Crystal & Symmetry & Case & Theory & Remark & Result \\
\hline
Zr8Au & I4/mmm & - & PBEsol & - & wavenumber of the lowest-lying optical phonon at the Brillouin zone centre (negative if imaginary) 44.62 1/cm \\
Ti4Pt3NiGe4 & Amm2 & neutral Ge vacancy (next to 1 Ni, 3 Pt and 6 Ti), 24-atom cell & DD-r²SCANH & doubtful & net spin magnetization integrated over the cell 0.250 μB; maximum spin magnetic moment on a single atom 0.067 μB \\